Simulation summary

| compound | space group | system | theory | remark | result |
|---|---|---|---|---|---|
| amorphous Si3N4 with 4.3 NH2 and 4.3 NH per nm² | - | surface N atom (bonded to 3 Si; 3.6 Å below the adsorbate-free surface's top heavy atom) beside intact adsorbed Sn(NMe2)4, coverage 0.86 per nm² | r2SCAN on r2SCAN+rVV10 geometries | one small patch, and a learned potential made the glass; the surface is metastable, as it has a lower form; partly dissociated, with a bond stretched by over 18%; a bond of the surface opens | ground-state QTAIM charge of N -2.29 e; q_Bader(N) with the core hole (hole charge included) -1.72 e |
| α-cristobalite SiO2(101) with 4.9 single silanols per nm² | - | N atom (in C10H24MoN3; bonded to C and Mo; accepting an H bond from O; one of 2 alike) of the adsorbed product of the step O-H* + Mo(NtBu)2(NMe2)2 → O-Mo(NtBu)2(NMe2)* + HNMe2, coverage 0.61 per nm² | r2SCAN on r2SCAN+rVV10 geometries | the product may have lower forms | ground-state QTAIM charge of N -1.14 e; q_Bader(N) with the core hole (hole charge included) -1.08 e; gain in QTAIM electron population of the adsorbate due to the core hole (exaggerates the charge transfer) 0.18 |
| wurtzite AlN | P63mc | Zr on Al's site, charge +1, atom: N with 4 Al at 1.91 to 1.96 Å and 1 Zr at 2.91 Å, 2.9 Å from the defect | r²SCAN | - | N Bader charge q (ground state) -2.39 e; shift in the QTAIM atomic charge of N from its value in the defect-free crystal 0.01 e |